Simulation summary

We ran rev-vdW-DF2//r2SCAN+rVV10 on the reaction [C6H17N2Si]* + CoCp2 → C5H5* + [C6H17N2Si]Co(C5H5)* (CoCp2 = bis(cyclopentadienyl)cobalt) at a full inhibitor layer of bis(dimethylamino)dimethylsilane (bound by SiMe2(NMe2)2 → SiC6H17N2* + ½ H2; 1.9 per nm²) on bare (0001) face of ruthenium (supercell area of 1.57 nm²) (remark: not checked against measurements; from a constrained structure, not a true saddle) and found that its transition-state energy referenced to the reactants at infinite separation is 2.13 eV and its activation energy from the adsorbed state is 2.78 eV.
We ran optB88-vdW//r2SCAN+rVV10 on the reaction [C6H6N]* + HfCpCl3 → Cl* + [C6H6N]Hf(C5H5)Cl2 (HfCpCl3 = trichloro(cyclopentadienyl)hafnium) at a full inhibitor layer of aniline (bound by aniline + OH* → C6H6N* + H2O; 4.2 per nm²), less one molecule per cell, on amorphous HfO₂ film surface with an areal OH density of 6.7/nm² (supercell area of 1.19 nm²) (remark: not checked against measurements; from a constrained structure, not a true saddle; one patch of a glass that a learned potential made) and found that its transition-state energy referenced to the reactants at infinite separation is -0.02 eV and its activation energy from the adsorbed state is 0.94 eV.
When the reaction MoO2Cl2 → MoO2Cl* + Cl* at a full inhibitor layer of (dimethylamino)trimethylsilane (bound by SiMe3(NMe2) → SiC3H9* + C2H6N*; 1.2 per nm²) on (110)-oriented W with a (2×1) superstructure of O in threefold hollows (one O per two surface W atoms) (supercell area of 1.70 nm²) is calculated with rev-vdW-DF2//r2SCAN+rVV10 (remark: not checked against measurements; an unconfirmed saddle), the transition-state energy referenced to the reactants at infinite separation is -1.57 eV, the activation energy from the adsorbed state is 0.15 eV and the ΔETS, inhibited minus uninhibited surface, each at its best site is 0.18 eV.